Calculated properties

YPd$_7$Ge$_2$ (I4/mmm) | r²SCAN | 450 nm reflectance 52 % | 550 nm reflectance 56 % | 633 nm reflectance 53 % | 650 nm reflectance 53 %
Pd$_{12}$SiBi$_3$ (P4/mmm) | r²SCAN | 450 nm reflectance 64 % | 550 nm reflectance 66 % | 633 nm reflectance 65 % | 650 nm reflectance 65 %
Nb3Rh4Pd (Pmma) | r²SCAN | 450 nm reflectance 60 % | 550 nm reflectance 60 % | 633 nm reflectance 62 % | 650 nm reflectance 63 %
BaMg$_{11}$ (I4$_1$/amd) | r²SCAN | 450 nm reflectance 82 % | 550 nm reflectance 81 % | 633 nm reflectance 81 % | 650 nm reflectance 81 %
Ba$_2$Pt$_3$AuZn$_4$ (P-4m2) | r²SCAN | 450 nm reflectance 50 % | 550 nm reflectance 53 % | 633 nm reflectance 61 % | 650 nm reflectance 62 %
CaY$_2$Pd (P4/mmm) | r²SCAN | 450 nm reflectance 51 % | 550 nm reflectance 56 % | 633 nm reflectance 61 % | 650 nm reflectance 60 %
platinum (Pt) (R-3m) | r²SCAN | 450 nm reflectance 69 % | 550 nm reflectance 75 % | 633 nm reflectance 78 % | 650 nm reflectance 78 %
Ti3Ni2Rh2 (C2/m) | r²SCAN | 450 nm reflectance 58 % | 550 nm reflectance 57 % | 633 nm reflectance 59 % | 650 nm reflectance 59 %
Li$_4$Pt (I4/m) | r²SCAN | 450 nm reflectance 53 % | 550 nm reflectance 68 % | 633 nm reflectance 76 % | 650 nm reflectance 76 %
Ca$_2$Au$_6$Zn$_3$ (R-3c) | r²SCAN | 450 nm reflectance 66 % | 550 nm reflectance 68 % | 633 nm reflectance 66 % | 650 nm reflectance 66 %
L21 Pd2SnTb | r²SCAN | 450 nm reflectance 24 % | 550 nm reflectance 53 % | 633 nm reflectance 55 % | 650 nm reflectance 56 %
Ca$_2$AgGa$_4$Al$_3$ (P-4m2) | r²SCAN | 450 nm reflectance 62 % | 550 nm reflectance 54 % | 633 nm reflectance 54 % | 650 nm reflectance 56 %
Ca$_2$AgGaN (P2$_1$/m) | r²SCAN | 450 nm reflectance 48 % | 550 nm reflectance 51 % | 633 nm reflectance 52 % | 650 nm reflectance 53 %
Mg$_7$Ag$_3$ (C2/m) | r²SCAN | 450 nm reflectance 82 % | 550 nm reflectance 81 % | 633 nm reflectance 82 % | 650 nm reflectance 82 %
MgPd$_2$In (P4/mmm) | r²SCAN | 450 nm reflectance 39 % | 550 nm reflectance 54 % | 633 nm reflectance 76 % | 650 nm reflectance 79 %
Sr$_2$Pd$_6$P (C2/m) | r²SCAN | 450 nm reflectance 46 % | 550 nm reflectance 47 % | 633 nm reflectance 50 % | 650 nm reflectance 49 %